Calculated properties

As on Si's site near the interface of SiO2 on the polar faces of 4H-SiC, 2.5 Å into the amorphous SiO2 from interface 2, the C face, (000-1), of 4H-SiC against SiO2, at a site bonded to 1 C + 3 O by HSE06 (remark: one site in one model; shallow levels aren't counted; its depth differs with its charge) -> stable charge with the Fermi level at the VBM of 4H-SiC 1 e, stable charge with the Fermi level at the CBM of 4H-SiC -1 e